Calculated properties

We ran RPBE//rev-vdW-DF2 on the dissociation of adsorbed CH2CC into adsorbed CHCC and H on Ru(10-15) (remark: not checked against measurements) and found that its reaction energy at infinite separation of the adsorbed species is 0.24 eV.
When the reaction SiN* → N* + Si* on Al/Sc-terminated Al3Sc(111) is calculated with optB88-vdW//rev-vdW-DF2 (remark: not checked against measurements), the reaction energy at infinite separation of the adsorbed species is -0.24 eV.